First-principles data

When C₃H₃S₂I (P-1) is calculated with r2SCAN+D4, the density ρ is 2.41 g cm⁻³.